Simulation summary

According to optB88-vdW, TaMo4Si3 (C2/c) has a near-Fermi-level density of states (DOS, window half-width ≈ 0.4 eV) of 0.646 states/eV per atom.

According to HSE06, Ag replacing Ni in B2 NiAl (on 1 of 16 sublattice sites) has a near-Fermi-level density of states (DOS, window half-width ≈ 0.4 eV) of 0.307 states/eV per atom.

At the HSE06 level, neutral antisite Mg on the Zr sublattice (next to 4 Hf and 8 Zr) in MgHfZr6 (P4/mmm) (supercell of 32 atoms) shows a near-Fermi-level density of states (DOS, window half-width ≈ 0.4 eV) of 0.925 states/eV per atom.

According to rev-vdW-DF2, NbW3Mo2C3 (P3m1) has a near-Fermi-level density of states (DOS, window half-width ≈ 0.4 eV) of 0.443 states/eV per atom.